Task: estimate the r²SCAN result for an O atom (bonded to 1 In, 1 Ga and 1 Zn; 3.03 Å from the defect) at an O vacancy holding two H (charge +2; as one H on metal and a hydroxyl; the missing O was bonded to 1 In, 1 Ga and 1 Zn; nearest metals Zn at 1.9 Å, Ga at 2.0 Å, In at 2.5 Å, Ga at 2.7 Å and Ga at 3.1 Å) in a-InGaZnO4 (remark: not checked against measurements; a learned potential made the glass; without the cell's charged background, about 0.2 eV higher per unit of positive charge; with the core hole its sign may differ).
Answer: initial-state O 1s core-level binding energy shift relative to the O average in the defect-free film -0.13 eV and ΔEB(O 1s, initial state) with respect to the same site in the defect-free cell 0.15 eV